Simulation summary

Compound, Symmetry, Functional, Result
trigonal Mo3 S4 Te4 Ti1, "P3m1, trigonal", HSE06+D3(BJ), ΔEf -0.73 eV atom⁻¹
tetragonal copper cadmium gallium oxide CuCd2GaO4, "I-42m, tetragonal", r2SCAN, D(E) averaged from about 0.2 eV below to about 0.2 eV above EF 0.297 states/eV per atom; spin polarization P close to the Fermi level -86.02 %; maximum local spin moment 0.141 μB